Computed values

When ordered Zn0.25Cd0.75S (P63mc) is calculated with PET-OMat-S (machine-learned potential), the energy of mixing from CdS and ZnS in the P63mc structure is 7.710 meV/atom.